Simulation summary

Task: estimate the ωB97M-V//ωB97X-D3(BJ) result for the gas-phase oxidative addition NbHCp2 + N2H4 → NbH(NH2)2Cp2 (remark: this method missed its lab check on transition metals' reaction enthalpies).
Answer: ΔH of reaction at 298 K -179.3 kJ mol⁻¹, Gibbs free energy change for the reaction at 100 °C and 1 bar -110.6 kJ mol⁻¹, Gibbs free energy change for the reaction at 200 °C and 1 bar -92.7 kJ mol⁻¹, Gibbs free energy change for the reaction at 300 °C and 1 bar -75.2 kJ mol⁻¹ and Gibbs free energy change for the reaction at 400 °C and 1 bar -58.0 kJ mol⁻¹